| Compound | Symmetry | Theory | Result |
|---|---|---|---|
| RbPu(SO4)2 | P2/c | r²SCAN+U | first-neighbor distance r(S–O) 1.45 Å; first-neighbor distance r(Pu–O) 2.39 Å; first-neighbor distance r(Rb–O) 2.99 Å |
| MgCd2(PO4)2 | #2 | r²SCAN | first-neighbor distance r(P–O) 1.53 Å; first-neighbor distance r(Mg–O) 1.98 Å; first-neighbor distance r(Cd–O) 2.24 Å |
| TiPdPt14 | P4/mmm | r²SCAN | first-neighbor distance r(Ti–Pt) 2.73 Å; minimum Pt–Pt interatomic distance 2.75 Å; first-neighbor distance r(Pd–Pt) 2.77 Å |
| Mg2TiRh4Ge | #123 | r²SCAN | first-neighbor distance r(Mg–Rh) 2.62 Å; first-neighbor distance r(Rh–Ge) 2.62 Å; first-neighbor distance r(Ti–Rh) 2.65 Å |
| RhPt6Zn | P4/mmm | r²SCAN | minimum Pt–Pt interatomic distance 2.76 Å; first-neighbor distance r(Pt–Zn) 2.76 Å; first-neighbor distance r(Rh–Pt) 2.76 Å |
| LiMoBr6 | #12 | r²SCAN+U+rVV10 | first-neighbor distance r(Mo–Br) 2.47 Å; first-neighbor distance r(Li–Br) 2.60 Å |
| La2FeGe4 | #38 | r²SCAN | first-neighbor distance r(Fe–Ge) 2.38 Å; minimum Ge–Ge interatomic distance 2.60 Å; first-neighbor distance r(La–Ge) 3.15 Å |
| CaLaPTe | #160 | r²SCAN+rVV10 | first-neighbor distance r(La–P) 2.94 Å; first-neighbor distance r(Ca–P) 3.01 Å; first-neighbor distance r(Ca–Te) 3.18 Å |
| Ca3Zn2Sn3 | #63 | r²SCAN | first-neighbor distance r(Zn–Sn) 2.73 Å; first-neighbor distance r(Ca–Zn) 3.24 Å; first-neighbor distance r(Ca–Sn) 3.27 Å |
| Rh2AsO6 | #136 | r²SCAN | first-neighbor distance r(As–O) 1.85 Å; first-neighbor distance r(Rh–O) 1.97 Å |
| Pd8Al2Bi | #8 | r²SCAN | first-neighbor distance r(Pd–Al) 2.52 Å; first-neighbor distance r(Pd–Bi) 2.68 Å |
| C16H20Br4CdN6O8 | #2 | r²SCAN+rVV10 | first-neighbor distance r(O–H) 0.97 Å; first-neighbor distance r(C–H) 1.08 Å; first-neighbor distance r(C–O) 1.25 Å; first-neighbor distance r(C–N) 1.32 Å; minimum C–C interatomic distance 1.39 Å; first-neighbor distance r(C–Br) 1.89 Å |